β-tridymite silica (shear strain of +1.5% between the [0001] and [1-100] directions) was studied in non-SCC DFTB (tight binding), where its ΔE vs. the undeformed cell equals 0.541 meV per atom and its shearing stress (τ) equals 0.713 GPa.
Ca1 O6 Ru2 Sr1 [I-42m, tetragonal] ((001) in-plane biaxial strain of +1%) was studied in SevenNet-l3i5 (machine-learned potential), where its ΔE vs. the undeformed cell equals 1.552 meV per atom and its direction-averaged in-plane stress σip (positive for tension) equals 2.050 GPa.
titanium dioxide-II [Pbcn, orthorhombic] (uniaxially strained by +0.8% along [001]) was studied in GFN1-xTB (tight binding), where its ΔE vs. the undeformed cell equals 0.424 meV per atom and its longitudinal stress in uniaxial tension (+) or compression (−) equals 1.823 GPa.
Within PET-OMAD-S (machine-learned potential), Pd1 Pt1 Si2 [Pmc2_1, orthorhombic] (shear strain of +1.5% between the [010] and [100] directions) is found to have a ΔE vs. the undeformed cell of 0.741 meV per atom and a shearing stress (τ) of 1.114 GPa.
Lu3CuS3Te2 [P-62m] (+3% biaxial strain in the (10-10) plane, other dimensions held) was studied in PBE, where its ΔE vs. the undeformed cell equals 14.73 meV per atom and its direction-averaged in-plane stress σip (positive for tension) equals 2.179 GPa.
rock salt hafnium nitride ((001) in-plane biaxial strain of +0.5%) was studied in SevenNet-l3i5 (machine-learned potential), where its ΔE vs. the undeformed cell equals 0.983 meV per atom and its direction-averaged in-plane stress σip (positive for tension) equals 2.674 GPa.
Al1 Ga1 N2 [R3m, rhombohedral] ((11-20) in-plane biaxial strain of +2%) was studied in PBEsol, where its ΔE vs. the undeformed cell equals 11.38 meV per atom and its direction-averaged in-plane stress σip (positive for tension) equals 8.162 GPa.
Within PET-OMat-S+D3(BJ) (machine-learned potential), Al4 S1 Se2 Te1 [P3, trigonal] (+2% biaxial strain parallel to (0001), zero out-of-plane strain) is found to have a ΔE vs. the undeformed cell of 6.676 meV per atom and a direction-averaged in-plane stress σip (positive for tension) of 2.036 GPa.